Simulation summary

| crystal | symmetry | method | result |
|---|---|---|---|
| Zr4GaC2S | P-6m2 | r²SCAN | unscreened free-carrier plasma energy ħω_p 3.22 eV; minimum Drude plasma frequency over polarization directions 2.08 eV; position of the lowest plasmon resonance 19.04 eV; solar absorptance of an opaque sample 49 %; light transmittance τv of a 10 nm layer 32 %; width of the hyperbolic region 0.00 eV |
| TlBiP2S7 | P2_1/c | r2SCAN shifted to the HSE06 gap | long-wavelength limit of the optical refractive index n∞ 2.55; high-frequency dielectric constant 6.53; optical constant n at 589 nm 2.74; birefringence Δn at long wavelengths 0.088; 589 nm birefringence 0.128; Abbe number 10 |
| Y2MnC2 | C2/m | r²SCAN | highest spin moment in any atom-centred sphere 2.35 Bohr magnetons |
| AlAm3S6 | Cmc2_1 | r²SCAN | mean Bader basin volume V_Bader of Al 5.3 Å³; mean Bader basin volume V_Bader of Am 20.4 Å³; mean Bader basin volume V_Bader of S 29.2 Å³ |